Crystal & Symmetry & Method & Remark & Highest zone-center phonon [cm⁻¹] \\
\hline
SbTeCl & Pnma & r²SCAN+rVV10 & without LO-TO splitting & 212 \\
monoclinic LiVO3 & - & r2SCAN meta-GGA & without LO-TO splitting & 1007 \\